Computed values

Calculations on CoMnV5N7 in P3m1 (spin polarization neglected) with r²SCAN yield an enthalpy of formation of -0.9 eV atom⁻¹. With r2SCAN+rVV10, we obtain for ordered CaSe0.5S0.5 in P63/mmc a density ρ of 3.25 g/cm³, an energy relative to competing phases of 41 meV/atom and a cohesion energy of 4.92 eV atom⁻¹. Calculations on KZn4P3 in R-3m with r²SCAN yield a magnetic moment of 0.0 μ_B/atom. With r2SCAN+rVV10, we obtain for LiBaGa3N4 in P42/m an enthalpy of formation of -0.7 eV atom⁻¹.